Computed values

| formula | space group | system | theory | remark | result |
|---|---|---|---|---|---|
| tetragonal Zr4O5N2 | No. 108 | hole carriers | r2SCAN with spin–orbit coupling | - | highest power factor over relaxation time (300 K) 15 ×10¹⁰ W/(m K² s); highest power factor over relaxation time (600 K) 25 ×10¹⁰ W/(m K² s); highest power factor over relaxation time (900 K) 26 ×10¹⁰ W/(m K² s) |
| orthorhombic BaAl2Te4 | No. 66 | hole carriers | HSE06 with spin–orbit coupling | - | highest power factor over relaxation time (300 K) 7.2 ×10¹⁰ W/(m K² s); highest power factor over relaxation time (600 K) 20 ×10¹⁰ W/(m K² s); highest power factor over relaxation time (900 K) 30 ×10¹⁰ W/(m K² s) |
| trigonal Pb3Ga3Ge2SbO14 | No. 150 | electrons in the conduction band | HSE06 with spin–orbit coupling | - | highest power factor over relaxation time (300 K) 3.0 ×10¹⁰ W/(m K² s); highest power factor over relaxation time (600 K) 8.2 ×10¹⁰ W/(m K² s); highest power factor over relaxation time (900 K) 14 ×10¹⁰ W/(m K² s) |
| Sb2Te5 | C2/m | electrons | HSE06 with spin–orbit coupling | - | highest power factor over relaxation time (with a coefficient of at least 100 microvolt per K, 300 K) 5.3 ×10¹⁰ W/(m K² s); highest power factor over relaxation time (with a coefficient of at least 100 microvolt per K, 600 K) 22 ×10¹⁰ W/(m K² s) |
| tetragonal TaO2 (tantalum dioxide) | No. 88 | hole carriers | r2SCAN with spin–orbit coupling | The undoped crystal's own electrons and holes change the coefficient by 10 μV/K or more up to 10¹⁹ per cm³ at 600 K and up to 10²⁰ at 900 K, and the second set's often at heavier doping and lower temperature too. Those values, of which some even have their sign reversed, hang on the gap, and on giving electrons and holes the same relaxation time. r2SCAN usually makes a gap too narrow. HSE06 gives these bands a gap of 1.32 eV; The holes are so heavy that they may hop rather than move in bands, which the calculation assumes | highest power factor over relaxation time (300 K) 6.9 ×10¹⁰ W/(m K² s); highest power factor over relaxation time (600 K) 15 ×10¹⁰ W/(m K² s); highest power factor over relaxation time (900 K) 19 ×10¹⁰ W/(m K² s) |
| monoclinic Sn3Se2S2 | No. 12 | electrons in the conduction band | r2SCAN with spin–orbit coupling | The undoped crystal's own electrons and holes change the coefficient by 10 μV/K or more up to 10¹⁸ per cm³ at 600 K and up to 10¹⁹ at 900 K, and the second set's often at heavier doping and lower temperature too. Those values hang on the gap, and on giving electrons and holes the same relaxation time. r2SCAN usually makes a gap too narrow. HSE06 gives these bands a gap of 0.94 eV | highest power factor over relaxation time (with a coefficient of at least 100 microvolt per K, 300 K) 4.2 ×10¹⁰ W/(m K² s); highest power factor over relaxation time (with a coefficient of at least 100 microvolt per K, 600 K) 11 ×10¹⁰ W/(m K² s); highest power factor over relaxation time (with a coefficient of at least 100 microvolt per K, 900 K) 35 ×10¹⁰ W/(m K² s) |
| trigonal Hg3SiS2F6 | No. 164 | electrons in the conduction band | r2SCAN with spin–orbit coupling | - | highest power factor over relaxation time (300 K) 3.7 ×10¹⁰ W/(m K² s); highest power factor over relaxation time (600 K) 9.8 ×10¹⁰ W/(m K² s); highest power factor over relaxation time (900 K) 17 ×10¹⁰ W/(m K² s) |
| SrGeSe2 | Pmc21 | electrons | HSE06 with spin–orbit coupling | - | highest power factor over relaxation time (300 K) 2.8 ×10¹⁰ W/(m K² s); highest power factor over relaxation time (600 K) 9.3 ×10¹⁰ W/(m K² s); highest power factor over relaxation time (900 K) 21 ×10¹⁰ W/(m K² s) |
| Y4Zr3O12 | P-1 | electrons | r2SCAN with spin–orbit coupling | - | highest power factor over relaxation time (300 K) 7.0 ×10¹⁰ W/(m K² s); highest power factor over relaxation time (600 K) 14 ×10¹⁰ W/(m K² s); highest power factor over relaxation time (900 K) 16 ×10¹⁰ W/(m K² s) |
| tetragonal La2Cu2O2TeSe | No. 99 | hole carriers | HSE06 with spin–orbit coupling | - | highest power factor over relaxation time (with a coefficient of at least 100 microvolt per K, 600 K) 15 ×10¹⁰ W/(m K² s) |
| α-MoSi2 | I4/mmm | electrons | r2SCAN with spin–orbit coupling | The undoped crystal's own electrons and holes change the coefficient by 10 μV/K or more up to 10²¹ per cm³ at 300 K, up to 10²¹ at 600 K and up to 10²¹ at 900 K, and the second set's often at heavier doping and lower temperature too. Those values hang on the overlap, and on giving electrons and holes the same relaxation time. HSE06 gives these bands no gap | highest power factor over relaxation time (300 K) 0.0055 ×10¹⁰ W/(m K² s); highest power factor over relaxation time (600 K) 0.062 ×10¹⁰ W/(m K² s); highest power factor over relaxation time (900 K) 0.66 ×10¹⁰ W/(m K² s) |
| orthorhombic Hg3SeS2 | No. 36 | electrons in the conduction band | HSE06 with spin–orbit coupling | - | highest power factor over relaxation time (with a coefficient of at least 100 microvolt per K, 600 K) 1.9 ×10¹⁰ W/(m K² s); highest power factor over relaxation time (with a coefficient of at least 100 microvolt per K, 900 K) 3.8 ×10¹⁰ W/(m K² s) |